the aqueous cleavage of the Si-N bond of SiF3-N(SiH3)2 (a cluster model of silicon nitride) by water (helped by F⁻), 3 further explicit waters, etchant at 1 mol/L, a second alternative to the lowest path found, associative path by r2SCAN-D4/SMD//B3LYP-D4 (remark: this method missed its lab check; rough, as a constrained structure stands in for a saddle; ωB97M-V's Si-N barriers are far below those from measured etch rates) -> Gibbs energy barrier at 25 °C (largest rise from the reactants or any minimum reached first) 36.2 kJ/mol
N2H4* dissociation to 2 NH2* on Ru(10-15) pre-covered with 8.9 O atoms/nm², 1.35 nm² cell by optB88-vdW//rev-vdW-DF2 (remark: the same calculation in rev-vdW-DF2 missed its lab check on clean surfaces' barriers; the layer rearranges into a higher form than its reference, and a lower one may exist; the search may have missed a lower arrangement of the layer; any barrier to entering the layer is left out) -> energy of the transition state relative to the gas-phase reactant -1.39 eV
a-InGaZnO (In:Ga:Zn = 3:2:1), O atom (bonded to 2 In and 1 Ga; 2.71 Å from the defect) at an O vacancy (charge 0; the missing O was bonded to 2 In and 1 Ga; nearest metals In at 1.5 Å, In at 1.8 Å, Ga at 2.2 Å, In at 3.6 Å and Ga at 3.7 Å) by r²SCAN (remark: such values missed their lab check; a learned potential made the glass; the structure isn't a minimum in HSE06) -> quadrupole coupling C_Q of ¹⁷O 5.25 MHz, field-gradient asymmetry η 0.77
hydroxylated anatase TiO2(001), with 4.7 terminal OH per nm², C atom (bonded to H and 2 N; C-N 1.33 Å) of intact adsorbed 1,2,4-triazole, coverage 0.78 per nm² by r2SCAN on r2SCAN+rVV10 geometries (remark: the real surface's full reconstruction is left out) -> Bader charge of C (ground state) 1.17 e, Bader charge of C (with the core hole, counting its charge) -0.18 e, adsorbate's gain of Bader electrons with the core hole (which overstates the charge transfer) 0.14
Si–N scission by OH⁻(aq) at SiF2-NH in cyclo-SiF2NH(SiH2NH) (Si3N4 cluster model), 3 further explicit waters, etchant at 1 mol/L, associative path by ωB97M-V/SMD//B3LYP-D4 (remark: this method missed its lab check; ωB97M-V's Si-N barriers are far below those from measured etch rates) -> gas-phase electronic part of the Gibbs energy barrier at 25 °C -59.6 kJ/mol, continuum solvation part of the Gibbs energy barrier at 25 °C 33.1 kJ/mol, zero-point part of the Gibbs energy barrier at 25 °C 8.8 kJ/mol, thermal enthalpy part of the Gibbs energy barrier at 25 °C -1.2 kJ/mol, entropic (-TΔS) part of the Gibbs energy barrier at 25 °C 55.7 kJ/mol
amorphous Si28B24N54C8H10 cell representing SiBCN with 8 at.% H, one Xe atom, at one cell's bottleneck, in a ring of 8 Si, 3 B and 11 N atoms, centred 1.71 Å from the nearest atom of the undisturbed glass, closest contact Xe to H 2.51 Å by r2SCAN on r2SCAN+rVV10 geometries (remark: not checked against measurements; the glass is a bond-switching model; counted from a lower form of the glass) -> barrier to diffusion (highest point of the easiest path through the glass, relative to the lowest site) 3.47 eV
Ge dangling bond with mixed back-bonding (two Si, one Ge) near SiO2-covered relaxed Si0.5Ge0.5(001), 0.9 Å into the Si0.5Ge0.5 from interface 1, total charge 0, reaction: Ge-H + H′2 → Ge-H′ + HH′ by r2SCAN + harmonic transition-state theory (remark: one path at one site in one model; HSE06 and r2SCAN have different tops; only H's modes are counted; no tunnelling; the same calculation in HSE06 missed its lab check) -> kinetic isotope effect on the forward rate, hydrogen over deuterium (at 125 °C) 2.0, kinetic isotope effect on the forward rate, hydrogen over deuterium (at 400 °C) 1.8, kinetic isotope effect on the reverse rate, hydrogen over deuterium (at 125 °C) 2.0, kinetic isotope effect on the reverse rate, hydrogen over deuterium (at 400 °C) 1.8
gallium nitride (GaN), Ta_Ga, charge +1, spin 1/2, about Cs symmetry, nucleus: N with 3 Ga at 1.98 Å and 1 Ta at 2.05 Å, 2.05 Å from the atom with the most spin by HSE -> net p spin on the atom (in its PAW sphere) 0.002 electrons
aluminum nitride (AlN), Hf_Al-S_N complex, charge +1, spin 1/2, about Cs symmetry, nucleus: Al with 4 N at 1.86 to 1.96 Å, 2.83 Å from the atom with the most spin by DD-PBE0 on HSE06 geometries (remark: the isotropic part lacks core polarization) -> isotropic ²⁷Al hyperfine coupling a 21.8 MHz, axial ²⁷Al hyperfine coupling b (A∥ = a + 2b) 0.43 MHz
the gas-phase abstraction Rh(C2H4)2(acac) + O → Rh(CH3C(O)CHC(CH2)O)(C2H4)2 + OH, acac: acetylacetonate by ωB97X-D3(BJ) -> C-H distance (reacting bond in the first reactant) 1.10 Å, C-H Mayer bond order (reacting bond in the first reactant) 0.96, Hirshfeld charge on the Rh in the first reactant 0.36 e, Hirshfeld charge on the C at the reaction site in the first reactant -0.12 e
short-circuited TiN(111)/Pca2_1-ZrO2(001)/TiN(111) heterostructure with each electrode terminated by its Ti plane, 8 cation planes thick, rock-salt TiN strained to fit the film, abrupt single-domain model, polarization counted from cubic fluorite, with 1/2 O removed for each outermost cation at its top interface, at the bottom electrode by r2SCAN+rVV10 (remark: this method missed its lab check; a band edge is near the Fermi level in r2SCAN+rVV10, so carriers may spill into the film; electrons in the film probably pin an interface's barrier; includes any change in the interface's bonding) -> change in the electron barrier on polarization switching (pointing away from the electrode minus toward it) 0.27 eV
H interstitial adjacent to the In-terminated InAs(001)/Al2O3 interface, 4.5 Å into the amorphous Al2O3 from interface 2, the lower cation-terminated (001) face of InAs against Al2O3, bonded to 1 O at charge +1, bonded to 2 Al at charge -1, Fermi level at the VBM of InAs, against H2 molecules by r²SCAN (remark: one site in one model; its depth differs with its charge; not checked against measurements) -> formation energy (charge -1) 2.06 eV